Computed values

Q: What does RPBE give for a neutral missing Ge atom (v(Ge)) (site 2 of 2) in Ge₂HfO₈Si (P2, monoclinic) (24-atom supercell, referenced to the pure elements) (remark: doubtful: it includes the strain energy of another functional's geometry)?
A: The E_f is 8.88 eV.

Task: estimate the DFT (PBE) result for a neutral O self-interstitial (Oᵢ) in Ga₂O₃ (P1̄, triclinic) (Ga-rich limit, 30-atom supercell).
Answer: E_f 5.29 eV

Q: What does MACE-MPA-0 (machine-learned potential) give for a neutral missing Nb atom (v(Nb)) in Mo₂NbTa (I4/mmm, tetragonal) (32-atom supercell at -3% equibiaxial strain parallel to (001), pure elements as reservoirs)?
A: The E_f is 3.37 eV.

Task: estimate the revTPSS result for a neutral Al self-interstitial (Alᵢ) in Al₄As₃P (Amm2, orthorhombic) (64-atom supercell, referenced to the pure elements) (remark: doubtful: it includes the strain energy of another functional's geometry).
Answer: E_f 3.16 eV